Simulation summary

RbLiZnO2 (space group I-4m2) | SevenNet-l3i5 (machine-learned potential) | formation energy from the elements -1.50 eV per atom
Rh4Pt5 (space group #139) | PBEsol | formation energy from the elements -0.02 eV per atom